First-principles data

At the SevenNet-0 (machine-learned potential) level, Co2PtCu3 (Amm2) shows a shear modulus (VRH average) of 46.58 GPa, an E_VRH of 127.3 GPa, a highest zone-center phonon frequency of the computed cell of 226.0 1/cm, a νH of 0.366, a vL (polycrystal) of 4.453 km/s and a S-wave velocity of the polycrystalline material of 2.045 km/s. At the PET-MAD-S 1.6 (machine-learned potential) level, GaY3N (Pm-3m) shows a shear modulus (VRH average) of 67.87 GPa, an E_VRH of 164.0 GPa, an elastic constant C11 of 183.6 GPa, an elastic constant C12 of 48.68 GPa, an elastic constant C44 of 68.14 GPa and a νH of 0.208.